Task: estimate the PBE result for SrZrCo4Ge4 [C2/m] (+1.5% biaxial strain in the (010) plane).
Answer: calculated Eg 0.00 eV

Q: What does SCAN give for SnSiO4 [Pmma]?
A: The calculated Eg is 2.97 eV.

Q: What does PW91 give for HfFeGe [P-62m]?
A: The calculated Eg is 0.00 eV.

Task: estimate the LDA result for Sc2In3Al3N8 [Cmm2] (strained +2.25% in shear between [100] and [001]).
Answer: calculated Eg 1.87 eV

Task: estimate the LDA result for ScInGa2O6 [P-3m1] (+2% biaxial strain in the (0001) plane, other dimensions held).
Answer: calculated Eg 1.76 eV

Q: What does r²SCAN give for HfTi2MoSi4 [Pmm2]?
A: The calculated Eg is 0.00 eV.

Q: What does LDA give for ZrWSiN [R3m]?
A: The calculated Eg is 0.00 eV.

Task: estimate the HSE06@PBE result for Pd3P2S8 [P-3m1] (+3% strain applied along the [1-100] axis).
Answer: calculated Eg 2.51 eV
As measured, unstrained Pd3P2S8 (P-3m1) has an optical gap of 2.2 eV (approximate value).